DFT results

Ag$_{2}$F$_{8}$Mn [No. 12] by r²SCAN+U => modulus of elasticity in shear 14.5 GPa, E 39.4 GPa, Poisson coefficient 0.36, mass per unit volume 4.86 g/cm^3, bulk modulus (K) 42.3 GPa, universal anisotropy factor A$_{U}$ 7.2
Ti3PO2 [P-3m1] by r2SCAN => ε″ (interband, 0.5 eV) 107, ε″ (interband, 0.75 eV) 75, ε″ (interband, 1 eV) 48, ε″ (interband, 1.25 eV) 40, ε″ (interband, 1.5 eV) 30, ε″ (interband, 2 eV) 15
C$_{22}$H$_{16}$CuN$_{10}$O$_{6}$ [No. 2] by r²SCAN+rVV10 => hole effective mass at 5° from [1−10] 25 mₑ
Fe$_{3}$Mg$_{2}$P [No. 166] by r2SCAN => nearest-neighbour bond length d(Fe–P) 2.37 Å, nearest-neighbour bond length d(Mg–Fe) 2.77 Å
In$_{3}$Pd$_{4}$Y$_{2}$ [No. 64] by r2SCAN => ΔH$_{f}$ -0.8 eV/atom
GeSb$_{2}$Te$_{4}$ [No. 160] by r²SCAN+rVV10 shifted to the HSE06 gap => zero-frequency electronic refractive index 6.34, electronic contribution to the dielectric constant 40.2, index of refraction n for 589 nm light 5.31, long-wavelength refractive-index anisotropy 0.693, birefringence (λ = 589 nm) 1.630, absorption threshold for vertical transitions at α = 1 μm⁻¹ 0.46 eV [lab value: GeSb2Te4 (amorphous): refractive index 4.1 (film, at 650 nm)]
CsHg2InCl4 [P1] by r²SCAN+rVV10 => energy above hull (E$_{hull}$) 134 meV/atom, E$_{coh}$ 2.51 eV/atom, mass per unit volume 5.13 g/cm^3, formation energy with SOC -1.221 eV/atom
GaRuSc [No. 189] by r2SCAN => Sc 3d partial density of states at the Fermi level per eV per Sc atom 0.59, Ru 4d partial density of states at the Fermi level per eV per Ru atom 0.44, Ga 4s partial density of states at the Fermi level per eV per Ga atom 0.013, Ga 4p partial density of states at the Fermi level per eV per Ga atom 0.35